Calculated properties

Y2OBr2, sheet by AM05 => E_vac − E_VBM 4.11 eV
BaEuH2Cl2 (Imma) by r2SCAN meta-GGA => longitudinal wave velocity of the polycrystalline aggregate 3.760 km/s, polycrystalline shear wave velocity 2.128 km/s, Debye temperature ΘD from the average sound velocity 255.0 K
ScAlTa2O8 (Cmmm), (100) slab, 9.7 Å thick film by HSE06 hybrid DFT => average nearest-neighbour interatomic distance 1.887 Å, separation of the film's two opposite outermost atomic planes 8.974 Å, minimum nearest-neighbour distance 1.744 Å
La2YIn3Te6 (C2/m), (010) slab, 13.3 Å thick film by HSE06 hybrid DFT => E_vac − E_CBM 2.91 eV
Ta2W4Mo (R-3m), neutral H interstitial, 28-atom simulation cell by r2SCAN meta-GGA => mean density of states in a window of roughly ±0.4 eV centred on EF 0.361 states/eV per atom
Y8Bi3SbTe4 (R-3m), substitutional Se on the Te site (site 1 of 2), 1 in every 8 substituted by PET-OMAD-S (machine-learned potential) => ΔE_sub -0.61 eV
wurtzite HgTe by PET-OMAD-S (machine-learned potential) => K0 38 GPa; vs measured: HgTe (zincblende, F-43m): bulk modulus 43 GPa
Hf4ZnInC2 (P-6m2), (11-20) surface, 8.2 Å film by r2SCAN meta-GGA => specific surface energy 2.15 J m⁻²
Cu2As2O7 (C2/c), neutral O vacancy (site 3 of 4), 44-atom cell by r2SCAN meta-GGA (remark: not the ground state) => highest spin moment of any atom 0.733 Bohr magnetons
CuCd2InSe4 (Cm), (010) slab, 6.3 Å thick film by DFT (PBEsol) => E_vac − E_VBM 4.90 eV
MgLa12In3 (P4/mmm) by HSE06 hybrid DFT => mean density of states in a window of roughly ±0.4 eV centred on EF 1.065 states/eV per atom
Cs2H2SSe (P1) by HSE06 hybrid DFT => cell parameter a 4.981 Å, lattice parameter b 5.535 Å, cell length c 7.455 Å